At the r2SCAN+rVV10 level, a 4-atom Mo cluster on Rh(111) (unreacted with the surface) (remark: this method missed its lab check; rests on an intact structure that is metastable against reacting with the surface; the slab's magnetism may be an artefact) shows an energy of the heaped or upright form less the flat-lying form of 1.53 eV.